Computed values

When Mg2Ge2P3Sb [C2] is calculated with PET-OMat-S+D3(BJ) (machine-learned potential), the ΔHf is -0.20 eV atom⁻¹.

We ran revTPSS on TiRu5Al4 [P4/mmm, No. 123] and found that its ΔHf is -0.67 eV atom⁻¹.

When Na4SiCN4 [C2/m, No. 12] is calculated with SCAN0, the theoretical minimum direct band gap is 3.253 eV.

We ran PET-OMAD-S (machine-learned potential) on NbVW2 [Fm-3m] (remark: without LO-TO splitting) and found that its highest-frequency Γ mode without LO–TO splitting is 266 1/cm.

When PdPt2Pb2 [R-3m, No. 166] is calculated with MS1, the ΔHf is -0.14 eV atom⁻¹.

We ran HSE06 on Sc6InN7 [I4/mmm, No. 139] and found that its ΔHf is -1.74 eV atom⁻¹.

When Ca3In2Al [Cmmm, No. 65] is calculated with LDA, the density of states within about 0.2 eV of the Fermi energy is 0.453 states/eV per atom.

When Na2TiCrSe4 [P2/m] is calculated with PBEsol, the transverse acoustic velocity vT in polycrystalline form is 2.468 km/s and the Debye temperature from elastic constants is 298.3 K.

When AgSn2 [Fm-3m, No. 225] (+1.6% isotropic strain within the (111) plane) is calculated with MS-B86bl, the atomic volume is 25.2 Å3/atom.

When In4Sb3Bi [P-43m, No. 215] (+3% isotropic strain within the (001) plane) is calculated with BEEF-vdW, the theoretical Eg is 0.00 eV.

We ran rSCAN on GaAlB2As4 [Amm2, No. 38] (remark: doubtful: it includes the strain energy of another functional's geometry) and found that its ΔHf is -0.11 eV atom⁻¹.

When AgYPd2 [P4/mmm, No. 123] is calculated with PBEsol, the lowest optical-branch frequency at the BZ center (negative for an imaginary mode) is 112.4 1/cm.

We ran HSE06 on NiRh4Al5 [P4/m, No. 83] and found that its density of states within about 0.2 eV of the Fermi energy is 0.238 states/eV per atom.

When Si5C3SnGe [Cm, No. 8] is calculated with r2SCAN, the transverse acoustic velocity vT in polycrystalline form is 4.365 km/s and the Debye temperature from elastic constants is 594.2 K.

When Al2TeSe4 [I4/m] (at 1.5 GPa) is calculated with HSE06, the theoretical minimum direct band gap is 2.599 eV.

We ran PBEsol on Mn2As [P4/nmm, No. 129] (keeping the Mn2Sb lattice) and found that its density of states within about 0.2 eV of the Fermi energy is 0.817 states/eV per atom, its spin polarisation near the Fermi level is -51.56 % and its largest atomic spin magnetic moment is 3.487 μB. Experimentally, unstrained Mn2As (tetragonal, P4/nmm) has an ordered moment of 3.5 μB (for Mn, 290 K, Mn II site).